Computed values

formula & case & method & remark & result \\
\hline
ZrO2:Mg (3.12 cat%) in the monoclinic P21/c phase with compensating V_O on 1.56% of sites & film constrained in plane to the (001) net of the polar phase, biaxially strained by -1%, own lowest-energy orientation, alloy modeled by one Zr31MgO63 SQS & LDA & not checked against measurements & calculated band gap (counting any defect levels) 3.6 eV \\
a 5-layer stack of MoS2 in AbA BaB AcA CaC AcA stacking & sites lettered from the bottom, anions in capitals & HSE06 on r2SCAN+rVV10 geometries & not checked against measurements & calculated band gap 1.5 eV \\
Be-doped tetragonal (P42/nmc) ZrO2 with Be on 3.12% of cation sites and compensating vacancies on 1.56% of O sites & stress-free, Zr31BeO63 SQS supercell, one configuration & LDA & not checked against measurements & calculated band gap (counting any defect levels) 3.9 eV \\
tetragonal (P42/nmc) ZrO2 co-doped with Al on 3.12% and Sc on 3.12% of the cation sites, with compensating vacancies on 1.56% of the O sites & stress-free, Zr30AlScO63 SQS supercell, one configuration & HSE06 & not checked against measurements & calculated band gap (counting any defect levels) 5.6 eV \\